DFT results

Crystal	Symmetry	Case	Method	Remark	Result
Pt₃IrLa₂Si₄	P4̄m2	point defect Pd_Pt (4-fold site), 1 in 12	TM	-	density of states within about 0.4 eV of the Fermi energy 0.494 states/eV per atom
Al₄InYN₆	Cm	point defect Ge_Al (site 1 of 2), 1 in 12	r2SCAN+rVV10	-	ΔE_sub 4.10 eV
Cu₄Ag₅	P31m	(101̄0) face, 8.3 Å film	DFT-PBEsol	-	surface energy 1.26 J m⁻²
InAl5P3Sb3	P3m1	neutral P vacancy (site 1 of 3), 48-atom cell, from the pure elements	DFT-PBEsol	doubtful	defect formation energy 2.69 eV
HgP₂	Cm	-	PET-OMat-S (machine-learned potential)	-	cell volume per atom 24.9 A^3/atom
Zr6AlAs2	P-62m	(10-10) surface, 12.7 Å film	PET-OMat-S (machine-learned potential)	-	surface energy 1.37 J m⁻²
Li₂TiF₆ (lithium hexafluorotitanate)	P3̄1m	point defect Vac_F⁰, 27-atom cell	r2SCAN+D3(BJ)-ATM	-	net spin magnetisation per cell 1 Bohr magnetons; max. atomic spin moment ms 0.467 Bohr magnetons
orthorhombic silver indium sulfide	-	(100) face, 7.0 Å film	DFT-PBEsol	-	EA 4.67 eV
ZnPt₅	P4/mmm	(101) face, 10.7 Å film	vdW-DF3-opt2	doubtful: it includes the strain energy of another functional's geometry	surface energy 2.03 J m⁻²
InCuSiTe₄	I4̄	point defect Se_Te, 1 in 20	hybrid DFT (HSE06)	-	computed largest gap near EF 1.873 eV; computed E_gap (HOMO-LUMO) 1.873 eV
chalcopyrite zinc tin antimonide	-	point defect Ta_Sn, 1 in 8	DFT (r2SCAN)	-	lattice constant a 6.306 Å; c lattice constant 12.62 Å; avg. dopant–NN distance (4 neighbors) 2.714 Å; relative variation of the volume per atom -0.577 %
AlIn₃AsSb₃	C2	point defect Al_As⁰, 48-atom cell	rev-vdW-DF2	-	computed E_gap (HOMO-LUMO) 0.000 eV
Pd₅CrP	P4/mmm	point defect Se_P, 1 in 4	hybrid DFT (HSE06)	doubtful: the cells may be in different spin or electronic states, so their differences needn't come from the stated change	density of states within about 0.4 eV of the Fermi energy 0.264 states/eV per atom; spin polarization ratio near the Fermi energy 30.61 %; net spin magnetisation per cell 15.04 Bohr magnetons; max. atomic spin moment ms 3.622 Bohr magnetons
WNbS₃Se	P2₁/m	-	r2SCAN+D3(BJ)	-	computed VBM–CBM gap 0.00 eV
FeIn3	P42/mnm	-	PET-OMat-S (machine-learned potential)	-	VRH shear modulus G 39.82 GPa; E_Hill 101.8 GPa; c11 123.0 GPa; c12 51.49 GPa; c13 59.99 GPa; c33 99.41 GPa
Be₃N₂ (beryllium nitride)	-	film, in (101̄0) orientation,, about 7 Å thick	DFT (r2SCAN)	-	computed min. direct gap 3.370 eV
InAu₆	R3̄	-	DFT-PBEsol	-	lattice constant a 12.23 Å; density 17.43 g/cm^3; mean nearest-neighbor separation 2.813 Å; mean separation ⟨d⟩ between indium and its 8 closest neighbors 2.888 Å
VBa₂S₄	I4/mmm	-	DFT (r2SCAN)	-	lattice constant a 4.652 Å; c lattice constant 15.95 Å
ordered TiTa₀.₅Nb₁.₅	P1̄	(010) face, 10.7 Å film	r2SCAN-L	-	density of states within about 0.2 eV of the Fermi energy 1.451 states/eV per atom
Sn₆Sb₂TeSe₃	P1̄	point defect S_Se (site 2 of 2), 1 in 9	DFT (r2SCAN)	doubtful: the cells may differ in a second way, such as a distortion that only some of them made, so their differences needn't come from the stated change	density of states within about 0.4 eV of the Fermi energy 0.371 states/eV per atom
Co3TlInO8	Cm	-	hybrid DFT (HSE06)	-	net magnetization 0.08 μB/atom
IrY₂Ge	P2₁/m	-	DFT (r2SCAN)	-	lattice constant a 5.806 Å; unit-cell edge length b 4.103 Å; c lattice constant 8.062 Å; density 8.197 g/cm^3; mean nearest-neighbor separation 2.762 Å; ∠(a, c) of the conventional cell 111.0 deg
ScRh2Ni	P4/mmm	-	DFT (r2SCAN)	-	density of states within about 0.4 eV of the Fermi energy 0.992 states/eV per atom
HCoOCl	P63mc	Fe substituting for Co, 25% Fe	DFT-PBEsol	-	computed E_gap (HOMO-LUMO) 0.000 eV
Al₃In₂ScN₆	Cm	point defect Cd_Al (site 2 of 3), 1 in 9	SOGGA11	doubtful: it includes the strain energy of another functional's geometry	ΔE_sub 5.96 eV
GaAsS₃Se	P1	point defect Se_S⁰ (site 3 of 3), 36-atom cell	DFT-PBEsol	-	computed largest gap near EF 1.026 eV; computed E_gap (HOMO-LUMO) 1.026 eV
Sr4Pd6Zn2Al7Ga	I-42m	-	PET-OMat-S (machine-learned potential)	-	VRH shear modulus G 15.51 GPa; E_Hill 43.39 GPa; maximum zone-centre vibrational frequency of the computational cell 266.5 1/cm; mixing energy relative to Sr₂Pd₃ZnGa₄ and Sr₂Pd₃ZnAl₄ in the P4̄m2 structure 5.359 meV per atom; VRH Poisson's ratio 0.398; aggregate compressional wave velocity VP 4.073 km/s
In₂AsBi	I4̄2d	(110) face, 9.2 Å film	DFT-PBEsol	-	EA 4.00 eV
Sn₂Co₄ScGe₄	I4̄2m	(001) face, 12.4 Å film	DFT (LDA)	doubtful: it includes the strain energy of another functional's geometry	surface energy 1.58 J m⁻²
ordered Hf₀.₇₅Ti₀.₂₅O₂	P4̄3m	point defect P_O (3-fold site), 1 in 16	hybrid DFT (HSE06)	doubtful: it includes the strain energy of another functional's geometry	ΔE_sub 8.59 eV
ordered AgCl₀.₅Br₀.₅	Fmm2	(010) face, 11.8 Å film	DFT (LDA)	-	EA 4.68 eV
B₅P₂AsSb₂	C2	point defect Se_Sb, 1 in 8	DFT-PBEsol	-	ΔE_sub 0.68 eV